Computed values

willemite-II Si<sub>3</sub>N<sub>4</sub> in I-43d, substitutional O impurity at the N site, substituted fraction x = 1/16 | DFT (PBE) | substitution energy E<sub>sub</sub>: 0.82 eV
fcc Ag, Li at a substitutional site, substituted fraction x = 1/27 | SevenNet-0 (machine-learned potential) | substitution energy E<sub>sub</sub>: -0.63 eV
MgAl in R-3m, In substituting for Al, 1 in 16 | DFT (r2SCAN) (remark: doubtful: it includes the strain energy of another functional's geometry) | substitution energy E<sub>sub</sub>: -0.19 eV
IrSbS in Pmn2<sub>1</sub>, substitutional Se impurity at the S site, substituted fraction x = 1/8 | optB88-vdW (remark: doubtful: it includes the strain energy of another functional's geometry) | substitution energy E<sub>sub</sub>: 0.45 eV
WMoS2Te2 in P3m1, N substituting for S (next to 3 Mo), 1 in 8 | DFT-LDA (remark: doubtful: it includes the strain energy of another functional's geometry) | substitution energy E<sub>sub</sub>: 1.12 eV
Zr<sub>2</sub>GeSiO<sub>8</sub> in P-4m2, substitutional Al impurity at the Zr site, substituted fraction x = 1/4 | PET-OMat-S (machine-learned potential) | substitution energy E<sub>sub</sub>: 3.59 eV
WC in Immm, substitutional O impurity at the C site, (110)-oriented, in-plane biaxial strain of -1.5%, 1 of 16 sites doped | DFT (PBEsol) | substitution energy E<sub>sub</sub>: -2.13 eV
TiMoSe<sub>4</sub> in P-6m2, substitutional In impurity at the Mo site, substituted fraction x = 1/4 | DFT-LDA (remark: doubtful: it includes the strain energy of another functional's geometry) | substitution energy E<sub>sub</sub>: 3.93 eV
HgCd<sub>2</sub>STe<sub>2</sub> in P3m1, substitutional I impurity at the Te site (next to 1 Cd and 3 Hg), substituted fraction x = 1/8 | DFT (PBE) (remark: doubtful) | substitution energy E<sub>sub</sub>: 0.01 eV
ordered In<sub>0.5</sub>Al<sub>0.5</sub>P in P-4m2, substitutional Ga impurity at the Al site, substituted fraction x = 1/8 | MACE-MPA-0 (machine-learned potential) | substitution energy E<sub>sub</sub>: 0.47 eV
IrAl<sub>3</sub> in Pm-3m, substitutional Mn impurity at the Ir site, substituted fraction x = 1/8 | MACE-MPA-0 (machine-learned potential) | substitution energy E<sub>sub</sub>: 1.38 eV
ordered Sc<sub>0.5</sub>Al<sub>0.5</sub>N in R-3m, substitutional Pb impurity at the Sc site, biaxially strained by +2% in the (0001) plane ({111} in cubic notation), substituted fraction 1/8 | DFT-LDA | substitution energy E<sub>sub</sub>: 8.05 eV
CuAu-ordered Al<sub>0.5</sub>In<sub>0.5</sub>As in P-4m2, substitutional Zn impurity at the In site, substituted fraction x = 1/8 | DFT-LDA (remark: doubtful: it includes the strain energy of another functional's geometry) | substitution energy E<sub>sub</sub>: 0.55 eV
In<sub>3</sub>AsSb<sub>2</sub> in P-3m1, substitutional Ge impurity at the As site, substituted fraction x = 1/4 | PET-OMAD-S (machine-learned potential) | substitution energy E<sub>sub</sub>: 0.50 eV
Cd3ZnS2Te2 in Cmm2, Au substituting for Zn, 1 in 4 | MACE-MPA-0 (machine-learned potential) | substitution energy E<sub>sub</sub>: 1.39 eV
Bi<sub>3</sub>SbSe<sub>3</sub>Te<sub>3</sub> in P1, substitutional Sn impurity at the Bi site (site 1 of 3), substituted fraction x = 1/9 | r2SCAN+rVV10 (remark: doubtful: it includes the strain energy of another functional's geometry) | substitution energy E<sub>sub</sub>: 0.24 eV
Hg<sub>2</sub>Zn<sub>3</sub>S<sub>2</sub>Se<sub>3</sub> in Cm, substitutional Ga impurity at the Hg site (next to 3 S and 1 Se), substituted fraction x = 1/6 | DFT (PBEsol) | substitution energy E<sub>sub</sub>: -0.39 eV
AuCu<sub>3</sub>OS in R3m, substitutional Br impurity at the S site, substituted fraction x = 1/4 | DFT (PBE) | substitution energy E<sub>sub</sub>: 1.21 eV
GaAl3N4 in P3m1, Ge substituting for Ga, 1 in 4 | DFT-LDA (remark: doubtful: it includes the strain energy of another functional's geometry) | substitution energy E<sub>sub</sub>: 2.59 eV
Mg<sub>3</sub>Cd<sub>5</sub>Se<sub>2</sub>Te<sub>6</sub> in Cm, substitutional Sb impurity at the Te site (site 6 of 6), substituted fraction x = 1/18 | PET-OMat-S (machine-learned potential) | substitution energy E<sub>sub</sub>: 1.57 eV
CuZnS<sub>2</sub> in P3m1, substitutional Ag impurity at the Cu site, (0001)-oriented, in-plane biaxial strain of +2%, 1 of 9 sites doped | PET-OMat-S (machine-learned potential) | substitution energy E<sub>sub</sub>: 0.54 eV
HfZr<sub>2</sub>S<sub>6</sub> in P-3m1, substitutional Bi impurity at the Hf site, substituted fraction x = 1/4 | r2SCAN+D3(BJ) | substitution energy E<sub>sub</sub>: 5.53 eV
ZrWN<sub>2</sub> in P3, substitutional Hf impurity at the Zr site (3-fold site), substituted fraction x = 1/9 | PET-OMat-S+D3(BJ) (machine-learned potential) | substitution energy E<sub>sub</sub>: 0.16 eV
Mg7Ti in P-6m2, Li substituting for Mg (site 1 of 3), 1 in 21 | BLYP (remark: doubtful: it includes the strain energy of another functional's geometry) | substitution energy E<sub>sub</sub>: 0.03 eV